[DFT-r2SCAN] monoclinic hafnium dioxide, (N_i + Ta_Hf) complex, charge 0, on the O site with 3 Hf at 2.04 to 2.14 Å (remark: such values missed their lab check, which had only other elements): initial-state Hf 4f binding-energy shift from the perfect crystal (one atom 2.4 Å from the defect's centre) = -0.05 eV, initial-state Hf 4f binding-energy shift from the perfect crystal (one atom 3.0 Å from the defect's centre) = -0.09 eV, initial-state Hf 4f binding-energy shift from the perfect crystal (one atom 3.6 Å from the defect's centre) = 0.13 eV